{"formula": "amorphous SiO2 with 4.1 OH per nm²", "case": "surface O atom (bonded to Si, and to V of the adsorbate; accepting an H bond from O; 0.6 Å below the adsorbate-free surface's top heavy atom; one of 2 alike) beside the adsorbed product of the step O-H* + O-VOCl2* → (O)2VOCl* + HCl (earlier: VOCl3 binds at O-H and loses Cl as HCl), coverage 0.69 per nm²", "xc": "PBEsol ΔSCF on r2SCAN+rVV10 geometries", "remark": "its lab check passed, but had no case like this; one small patch, and a learned potential made the glass; the surface is metastable, as it has a lower form; the product may have lower forms", "O 1s binding energy (referenced to the vacuum level of the adsorbate-free surface, calibrated to one measured line) [eV]": 538.10, "O 1s core-level shift with respect to the substrate line [eV]": -0.06}